| Crystal | Space group | Method | Result |
|---|---|---|---|
| Mg2ZnS3 (110) surface | Cmc21 | r2SCAN+rVV10 | E_surf 0.7 J/m^2 |
| Cu10Sb3 (11-20) surface | P63/m | DFT (r2SCAN) | DFT-r2SCAN adsorption energy of atomic hydrogen -0.425 eV |